{"compound": "a CuInP2S6-type monolayer of CuInP2S6", "system": "at +2% biaxial strain, relaxed from a polar start, dipole pointing up", "method": "r2SCAN+rVV10", "remark": "not checked against measurements", "shortest In–S bond length for 6-coordinate In [Å]": 2.60, "maximum In–S bond length for In with coordination number 6 [Å]": 2.77, "Cu-S distance (Cu with 3 neighbors) [Å]": 2.24}